- Ni₂CoSi₄Ge₂ (Imm2): LDA (remark: doubtful: it includes the strain energy of another functional's geometry) enthalpy of mixing ΔH_mix from the Immm end members CoNi₂Si₆ and CoNi₂Ge₆ 28.58 meV/atom
- CoNi2Si3Ge3 (Imm2): rSCAN (remark: doubtful: it includes the strain energy of another functional's geometry) enthalpy of mixing ΔH_mix from the Immm end members CoNi₂Si₆ and CoNi₂Ge₆ 43.45 meV/atom